First-principles data

clean Pt(111) surface, inhibitor layer of butanal (bound by butanal → C4H7O* + ½ H2), inhibitor coverage 0.6 nm⁻² (molecules), 1.67 nm² cell by r²SCAN+rVV10 -> mean length of the C-Pt bonds to the surface 1.95 Å, mean length of the O-Pt bonds to the surface 2.19 Å, mean Bader charge of a molecule's largest adsorbed fragment -0.02 e, change in the cell's dipole moment from the uninhibited surface (positive if its positive end points outward) 0.52 e Å